Computed values

We ran LDA on a neutral Si vacancy (V(Si)) (site 5 of 9) in GeSi9Sn2 (No. 25) (48-site supercell, all Δμ = 0 relative to the elemental phases) (remark: doubtful: it includes the strain energy of another functional's geometry) and found that its defect formation energy is 3.0 eV. We ran r2SCAN on neutral Co on the Mn site (Co(Mn)) (next to 8 Mn) in Co3Mn4 (No. 148) (supercell size: 28 atoms, chemical potential limit: Co-rich) and found that its defect formation energy is -1.1 eV. When neutral Se on the Tl site (Se(Tl)) (8-fold site) in Se3SiTl2 (No. 2) (36-site supercell, all Δμ = 0 relative to the elemental phases) is calculated with PBEsol (remark: doubtful), the defect formation energy is 1.7 eV. When a neutral P vacancy (V(P)) (site 2 of 8) in Al7GaP8 (No. 156) (48-site supercell, all Δμ = 0 relative to the elemental phases) is calculated with r2SCAN, the defect formation energy is 4.6 eV. We ran HSE06 on a neutral In-on-Ga antisite (site 2 of 3) in InGa2As3 (P-4m2) (24-atom cell, from the pure elements) (remark: doubtful: it includes the strain energy of another functional's geometry) and found that its defect formation energy is 0.3 eV. When a neutral vanadium vacancy (Vac(V)) (site 1 of 2) in MoTe8V2W (No. 156) (48-site supercell, all Δμ = 0 relative to the elemental phases) is calculated with rVV10 (remark: doubtful), the defect formation energy is 2.0 eV. We ran optPBE-vdW on a neutral S vacancy (V(S)) in AlCu2InSSe3 (No. 1) (40-site supercell, all Δμ = 0 relative to the elemental phases) (remark: doubtful: it includes the strain energy of another functional's geometry) and found that its defect formation energy is 2.5 eV. When a neutral Al vacancy (V(Al)) (next to 1 P and 3 Sb) in Al3InP3Sb (No. 160) (32-site supercell, all Δμ = 0 relative to the elemental phases) is calculated with HSE06 (remark: doubtful: it includes the strain energy of another functional's geometry), the defect formation energy is 2.9 eV. We ran SG4 on the neutral N interstitial (N(i)) in Hf4MgZr5 (No. 123) (40-site supercell, all Δμ = 0 relative to the elemental phases) (remark: doubtful: it includes the strain energy of another functional's geometry) and found that its defect formation energy is -4.1 eV. When a neutral Hf self-interstitial (Hf(i)) in Ga5HfIr (No. 123) (28-site supercell, all Δμ = 0 relative to the elemental phases) is calculated with r2SCAN, the defect formation energy is 0.0 eV. When a neutral gold-on-tellurium antisite in AlAgAu<sub>2</sub>Te<sub>4</sub> (I-42m) (vs. pure elements, 32 atoms/cell) is calculated with MS-B86bl (remark: doubtful: it includes the strain energy of another functional's geometry), the defect formation energy is 1.4 eV. When a neutral In vacancy (V(In)) in BiInMg (No. 216) (24-site supercell, all Δμ = 0 relative to the elemental phases) is calculated with HSE06 (remark: doubtful: it includes the strain energy of another functional's geometry), the defect formation energy is 0.3 eV. When a neutral Al-on-Ga antisite (site 2 of 2) in GaAlP2 (Pmm2) (48-atom cell, from the pure elements) is calculated with r2SCAN, the defect formation energy is -0.4 eV. When a neutral Pd self-interstitial (Pd(i)) in BaO6PdSb (No. 149) (27-site supercell, all Δμ = 0 relative to the elemental phases) is calculated with BLYP (remark: doubtful: it includes the strain energy of another functional's geometry), the defect formation energy is -1.2 eV. When neutral Pt on the S site (Pt(S)) (next to 3 Nb) in Nb2PtS4Se2 (No. 12) (27-site supercell, all Δμ = 0 relative to the elemental phases) is calculated with PET-OMAD-S (machine-learned potential) (remark: doubtful: it includes the strain energy of another functional's geometry), the defect formation energy is 2.0 eV. We ran HSE06 on a neutral Mn vacancy (V(Mn)) in GaMnPd2 (No. 123) (32-site supercell, all Δμ = 0 relative to the elemental phases) (remark: doubtful: it includes the strain energy of another functional's geometry) and found that its defect formation energy is 0.8 eV. We ran r²SCAN+rVV10 on a neutral H interstitial in Na2TlAs (P21/m) (32-atom cell, from the pure elements) (remark: doubtful: it includes the strain energy of another functional's geometry) and found that its defect formation energy is 0.7 eV. When a neutral Ta vacancy (V(Ta)) (site 2 of 5) in C4Nb3Ta5 (No. 8) (36-site supercell, all Δμ = 0 relative to the elemental phases) is calculated with HSE06 (remark: doubtful: it includes the strain energy of another functional's geometry), the defect formation energy is 5.8 eV. When a neutral Au-on-Ir antisite in Ir2AuZn3 (Cmmm) (24-atom cell, from the pure elements) is calculated with PET-MAD-S 1.6 (machine-learned potential), the defect formation energy is 0.1 eV. We ran r2SCAN on a neutral Bi-on-Sn antisite in In5Sn2Bi4 (P2/m) (33-atom cell, from the pure elements) (remark: doubtful: it includes the strain energy of another functional's geometry) and found that its defect formation energy is -0.2 eV. When a neutral Ta vacancy (site 1 of 3) in HfTa5C6 (P4/mmm) (48-atom cell, from the pure elements) is calculated with HSE06 (remark: doubtful: it includes the strain energy of another functional's geometry), the defect formation energy is 4.6 eV. We ran LDA on neutral Hg on the Cd site (Hg(Cd)) (site 1 of 3) in Cd3Hg4MgTe8 (No. 25) (32-site supercell, all Δμ = 0 relative to the elemental phases) (remark: doubtful: it includes the strain energy of another functional's geometry) and found that its defect formation energy is 0.4 eV. When a neutral Zn self-interstitial (Zn(i)) in MgO2Zn (No. 26) (32-site supercell, all Δμ = 0 relative to the elemental phases) is calculated with HSE06 (remark: doubtful: it includes the strain energy of another functional's geometry), the defect formation energy is 4.8 eV. When a neutral Se vacancy (V(Se)) (next to 1 Mo and 2 Re) in Mo3ReS4Se4 (No. 25) (24-site supercell, all Δμ = 0 relative to the elemental phases) is calculated with r²SCAN+rVV10, the defect formation energy is 1.8 eV.